DFT results

Formula; System; Functional; Net spin moment of the cell [μB]; Largest spin moment on one atom [μB]
CaO6S2; sodium on the calcium site (NaCa) in a sheet, 1-in-4 replacement; r2SCAN; 1; 0.040